DFT results

Within r²SCAN with semicore states, an In atom (bonded to 6 O at 2.14 to 2.38 Å) in InGaZnO4 in the amorphous state (defect-free, melt-quenched sample 6) (remark: such values missed their lab check, which had only other elements; a learned potential made the glass) is found to have a QCC C_Q for In-115 of -232 MHz.